Simulation summary

ZnAl (P4/mmm) by HSE06 hybrid DFT -> near-Fermi-level density of states (DOS, window half-width ≈ 0.2 eV) 0.270 states/eV per atom, average band velocity magnitude at E_F 17.02 10⁵ m/s
Co3Ga4 (R-3m, rhombohedral), (0001) facet, thickness t = 12.8 Å by HSE06 hybrid DFT -> near-Fermi-level density of states (DOS, window half-width ≈ 0.2 eV) 0.442 states/eV per atom